First-principles data

- Fe<sub>2</sub>ScF<sub>9</sub> [P-3m1]: r2SCAN+U fit to orders magnon bandwidth by the fit to orders 35 meV, Curie-Weiss temperature by the fit to orders -335 K, magnon speed by the fit to orders 11.9 km/s